First-principles data

[rigid-ion Morse (force field)] monoclinic Si₂GeO₆ in C2, +0.75% (001) biaxial strain: volume per atom = 13.9 Å^3/atom
[GGA-PBEsol] rhombohedral CuIr in R-3m: volume per atom = 13.0 Å^3/atom